TaZr<sub>3</sub>C<sub>4</sub> [Pm-3m] (in the TaTi<sub>3</sub>C<sub>4</sub> lattice) was studied in r²SCAN+SOC, where its density of states N(E) averaged over approximately E<sub>F</sub> ± 0.2 eV equals 0.188 states/eV per atom.
Lu<sub>2</sub>RuNi<sub>3</sub> [R-3m] ((10-10) in-plane biaxial strain of -3.6%, no out-of-plane cell relaxation) was studied in HSE, where its density of states N(E) averaged over approximately E<sub>F</sub> ± 0.2 eV equals 0.621 states/eV per atom, its E(ε) − E(0) equals 43.70 meV atom⁻¹ and its average in-plane normal stress (+ tensile, − compressive) equals -14.28 GPa.
V<sub>2</sub>MoCr [Fm-3m] (+1.5% [110] uniaxial strain, lateral dimensions fixed) was studied in DFT-LDA, where its density of states N(E) averaged over approximately E<sub>F</sub> ± 0.2 eV equals 0.754 states/eV per atom, its Fermi-surface average of v<sub>F</sub> equals 5.624 10⁵ m/s, its E(ε) − E(0) equals 3.178 meV atom⁻¹ and its uniaxial stress σ (positive in tension) equals 5.031 GPa.
MoSi [P2<sub>1</sub>3] (in the VSi lattice) was studied in MGGAC, where its density of states N(E) averaged over approximately E<sub>F</sub> ± 0.2 eV equals 0.563 states/eV per atom.
Within HSE12, TaWRu [Amm2] is found to have a density of states N(E) averaged over approximately E<sub>F</sub> ± 0.2 eV of 0.532 states/eV per atom.
Within GGA-PBEsol, Zr<sub>3</sub>N<sub>2</sub> [R3m] is found to have a density of states N(E) averaged over approximately E<sub>F</sub> ± 0.2 eV of 0.723 states/eV per atom, an intraband plasma frequency ω<sub>p</sub> (isotropic average) of 3.110 eV, a Drude plasma frequency for light polarized in the basal plane of 3.073 eV, a c-axis unscreened plasma energy of 3.183 eV, a ⟨ρλ⟩ (orientational average) of 15.39 10⁻¹⁶ Ω m² and an ab-plane ρ × λ of 15.99 10⁻¹⁶ Ω m².
Within r²SCAN+SOC, WAg<sub>2</sub>Cu [I4/mmm] is found to have a density of states N(E) averaged over approximately E<sub>F</sub> ± 0.2 eV of 0.799 states/eV per atom and a Fermi-surface average of v<sub>F</sub> of 2.631 10⁵ m/s.
Within rVV10, B2 MnPd [Pm-3m] (+1.8% shear deformation between [110] and [001]) (remark: not the ground state) is found to have a density of states N(E) averaged over approximately E<sub>F</sub> ± 0.2 eV of 0.603 states/eV per atom, a spin polarisation near the Fermi level of -55.21 %, a largest local spin magnetic moment μ<sub>spin</sub> of 3.893 μ_B, an E(ε) − E(0) of 1.263 meV atom⁻¹ and a shearing stress (τ) of 1.421 GPa. Measurements on unstrained MnPd (P4/mmm) find an ordered moment of 4.4 μB (for Mn, neutron diffraction).
CaPt<sub>2</sub>Sn [P4/mmm] was studied in HSE, where its density of states N(E) averaged over approximately E<sub>F</sub> ± 0.2 eV equals 0.338 states/eV per atom, its Fermi-surface average of v<sub>F</sub> equals 8.436 10⁵ m/s, its G<sub>H</sub> equals 24.46 GPa, its Young's modulus (Voigt–Reuss–Hill average) equals 68.46 GPa, its elastic stiffness constant C<sub>11</sub> equals 162.8 GPa and its elastic stiffness constant C<sub>12</sub> equals 74.94 GPa.
Within HSE, Gd<sub>3</sub>As<sub>2</sub>Bi [P-3m1] is found to have a density of states N(E) averaged over approximately E<sub>F</sub> ± 0.2 eV of 0.136 states/eV per atom, a spin polarisation near the Fermi level of 23.14 % and a largest local spin magnetic moment μ<sub>spin</sub> of 7.070 μ_B.
HfV<sub>5</sub> [Cmmm] was studied in r²SCAN, where its density of states N(E) averaged over approximately E<sub>F</sub> ± 0.2 eV equals 1.591 states/eV per atom, its intraband plasma frequency ω<sub>p</sub> (isotropic average) equals 5.111 eV and its ⟨ρλ⟩ (orientational average) equals 6.122 10⁻¹⁶ Ω m².
BaAu2In [R-3m] was studied in optB88-vdW, where its density of states N(E) averaged over approximately E<sub>F</sub> ± 0.2 eV equals 0.607 states/eV per atom and its Fermi-surface average of v<sub>F</sub> equals 6.081 10⁵ m/s.
Within GGA-PBEsol, Hf<sub>2</sub>Si [I4/mcm] ((001) in-plane biaxial strain of +2.4%, no out-of-plane cell relaxation) is found to have a density of states N(E) averaged over approximately E<sub>F</sub> ± 0.2 eV of 0.385 states/eV per atom, an E(ε) − E(0) of 22.36 meV atom⁻¹ and an average in-plane normal stress (+ tensile, − compressive) of 7.806 GPa.
TiMoSi<sub>3</sub>C<sub>5</sub> [P3m1] was studied in LDA (VWN), where its density of states N(E) averaged over approximately E<sub>F</sub> ± 0.2 eV equals 0.313 states/eV per atom.
In2BC2 [I4/mmm] was studied in HSE, where its density of states N(E) averaged over approximately E<sub>F</sub> ± 0.2 eV equals 0.104 states/eV per atom, its G<sub>H</sub> equals 63.81 GPa, its Young's modulus (Voigt–Reuss–Hill average) equals 162.6 GPa, its elastic stiffness constant C<sub>11</sub> equals 215.7 GPa, its elastic stiffness constant C<sub>12</sub> equals 65.93 GPa and its elastic stiffness constant C<sub>13</sub> equals 36.09 GPa.
Hf2Nb2CN3 [P-3m1] was studied in optB86b-vdW, where its density of states N(E) averaged over approximately E<sub>F</sub> ± 0.2 eV equals 0.327 states/eV per atom.
PdSn2 [Fm-3m] (-1.5% uniaxial strain along [001]) was studied in HSE, where its density of states N(E) averaged over approximately E<sub>F</sub> ± 0.2 eV equals 0.322 states/eV per atom, its Fermi-surface average of v<sub>F</sub> equals 11.48 10⁵ m/s, its E(ε) − E(0) equals 0.499 meV atom⁻¹ and its uniaxial stress σ (positive in tension) equals -0.681 GPa.
ZrCuAg [I4mm] (on the lattice of ZrPdAg) was studied in HSE, where its density of states N(E) averaged over approximately E<sub>F</sub> ± 0.2 eV equals 0.257 states/eV per atom and its Fermi-surface average of v<sub>F</sub> equals 2.718 10⁵ m/s.
Within optB86b-vdW, Cu<sub>2</sub>ZnGeSe<sub>2</sub>Te<sub>2</sub> [Fmm2] (in the Cu<sub>2</sub>CdGeSe<sub>2</sub>Te<sub>2</sub> lattice) is found to have a density of states N(E) averaged over approximately E<sub>F</sub> ± 0.2 eV of 0.135 states/eV per atom.
B2 TiAl was studied in GW (G0W0 from PBE), where its density of states N(E) averaged over approximately E<sub>F</sub> ± 0.2 eV equals 1.155 states/eV per atom and its Fermi-surface average of v<sub>F</sub> equals 2.732 10⁵ m/s.
Ti2TaMo3 [Cmmm] was studied in HISS, where its density of states N(E) averaged over approximately E<sub>F</sub> ± 0.2 eV equals 1.117 states/eV per atom.
Within r²SCAN, AgCu<sub>2</sub>SbTe<sub>4</sub> [I-42m] (+1.5% biaxial strain parallel to (110)) is found to have a density of states N(E) averaged over approximately E<sub>F</sub> ± 0.2 eV of 0.197 states/eV per atom, an E(ε) − E(0) of 3.459 meV atom⁻¹ and an average in-plane normal stress (+ tensile, − compressive) of 1.220 GPa.
CoCuIn<sub>3</sub> [P3m1] (+2% biaxial strain parallel to (11-20)) was studied in r²SCAN, where its density of states N(E) averaged over approximately E<sub>F</sub> ± 0.2 eV equals 0.360 states/eV per atom, its intraband plasma frequency ω<sub>p</sub> (isotropic average) equals 4.204 eV, its ⟨ρλ⟩ (orientational average) equals 17.59 10⁻¹⁶ Ω m², its E(ε) − E(0) equals 7.623 meV atom⁻¹ and its average in-plane normal stress (+ tensile, − compressive) equals 3.244 GPa.
Sc<sub>2</sub>HfCu [P4/mmm] was studied in HSE12s+SOC, where its density of states N(E) averaged over approximately E<sub>F</sub> ± 0.2 eV equals 0.905 states/eV per atom, its Fermi-surface average of v<sub>F</sub> equals 2.749 10⁵ m/s, its G<sub>H</sub> equals 44.46 GPa, its Young's modulus (Voigt–Reuss–Hill average) equals 112.7 GPa, its elastic stiffness constant C<sub>11</sub> equals 149.0 GPa and its elastic stiffness constant C<sub>12</sub> equals 34.59 GPa.
Within AM05+U, MgLu<sub>3</sub>Y<sub>2</sub> [P4/mmm] is found to have a density of states N(E) averaged over approximately E<sub>F</sub> ± 0.2 eV of 1.348 states/eV per atom.
Within r²SCAN-L, Sr<sub>2</sub>N<sub>2</sub>Cl [C2/c] (-1% biaxial strain parallel to (001)) is found to have a density of states N(E) averaged over approximately E<sub>F</sub> ± 0.2 eV of 0.456 states/eV per atom.
Within r²SCAN, PtNiSi<sub>4</sub> [R-3m] is found to have a density of states N(E) averaged over approximately E<sub>F</sub> ± 0.2 eV of 0.299 states/eV per atom, an intraband plasma frequency ω<sub>p</sub> (isotropic average) of 5.349 eV, a Drude plasma frequency for light polarized in the basal plane of 5.598 eV, a c-axis unscreened plasma energy of 4.812 eV, a ⟨ρλ⟩ (orientational average) of 13.46 10⁻¹⁶ Ω m² and an ab-plane ρ × λ of 11.95 10⁻¹⁶ Ω m².
WNi<sub>2</sub>Ag [P4/mmm] was studied in r²SCAN, where its density of states N(E) averaged over approximately E<sub>F</sub> ± 0.2 eV equals 0.554 states/eV per atom, its Fermi-surface average of v<sub>F</sub> equals 4.543 10⁵ m/s, its intraband plasma frequency ω<sub>p</sub> (isotropic average) equals 5.587 eV, its Drude plasma frequency for light polarized in the basal plane equals 5.779 eV, its c-axis unscreened plasma energy equals 5.180 eV and its ⟨ρλ⟩ (orientational average) equals 8.990 10⁻¹⁶ Ω m².
Within r²SCAN+SOC, LaY<sub>3</sub> [P-6m2] is found to have a density of states N(E) averaged over approximately E<sub>F</sub> ± 0.2 eV of 1.728 states/eV per atom and a Fermi-surface average of v<sub>F</sub> of 2.310 10⁵ m/s.
Within MS2, ZrPdSi2 [R-3m] is found to have a density of states N(E) averaged over approximately E<sub>F</sub> ± 0.2 eV of 0.256 states/eV per atom and a Fermi-surface average of v<sub>F</sub> of 5.325 10⁵ m/s.
WZrSi<sub>2</sub> [Imm2] was studied in vdW-DF-cx, where its density of states N(E) averaged over approximately E<sub>F</sub> ± 0.2 eV equals 0.440 states/eV per atom and its Fermi-surface average of v<sub>F</sub> equals 4.543 10⁵ m/s.
Within optPBE-vdW, CaGaSi [Pmmm] is found to have a density of states N(E) averaged over approximately E<sub>F</sub> ± 0.2 eV of 0.357 states/eV per atom.